Simulation summary

Crystal	Functional	Remark	Result
gas-phase reaction TaCl5(NMe3) → TaCl5 + NMe3	PBE0-D3(BJ)	not checked against measurements	reaction enthalpy for bond cleavage at 298 K 93.0 kJ/mol; reaction entropy at a temperature of 298 K and a pressure of 1 bar 167 J/(mol K)
gas-phase reaction MoCp(allyl)(CO)2 → MoCp(allyl)(CO) + CO	ωB97M(2)//PBE0-D3(BJ)	this method missed its lab check; a ground state's spin is unsure	reaction enthalpy for bond cleavage at 298 K 204.4 kJ/mol
gas-phase reaction In(SiMe3)Cl2 → InCl2 + SiMe3	ωB97M-V//PBE0-D3(BJ)	not checked against measurements	reaction enthalpy for bond cleavage at 298 K 281.7 kJ/mol; ΔrG (298 K, 1 bar) 235 kJ/mol; ΔrG (500 K, 1 bar) 201 kJ/mol; ΔrG (700 K, 1 bar) 167 kJ/mol
the gas-phase reaction CH3Cl → CH3 + Cl	CCSD(T)//PBE0-D3(BJ)	-	reaction enthalpy for bond cleavage at 298 K 342.1 kJ/mol
the gas-phase reaction SnCl4(NMe3) → SnCl4 + NMe3	ωB97M(2)//PBE0-D3(BJ)	not checked against measurements	reaction enthalpy for bond cleavage at 298 K 78.6 kJ/mol
gas-phase reaction Hf(iBu)Cl3 → HfCl3 + iBu	r2SCAN-D4//PBE0-D3(BJ)	not checked against measurements	reaction enthalpy for bond cleavage at 298 K 288.9 kJ/mol
gas-phase reaction SiI(NMe2)3 → SiI(NMe2)2 + NMe2	PBE0-D3(BJ)	not checked against measurements	reaction enthalpy for bond cleavage at 298 K 375.4 kJ/mol; reaction entropy at a temperature of 298 K and a pressure of 1 bar 205 J/(mol K)
the gas-phase reaction GeMe3(OSiH3) → GeMe2(OSiH3) + Me	r2SCAN-D4//PBE0-D3(BJ)	-	reaction enthalpy for bond cleavage at 298 K 311.5 kJ/mol